Simulation summary

* CCH2CH2CCCH2CHC adsorbed on Ru(0001): rev-vdW-DF2 shortest C–Ru bond length between adsorbate and surface 1.96 Å, max. C-C bond length (adsorbate) 1.54 Å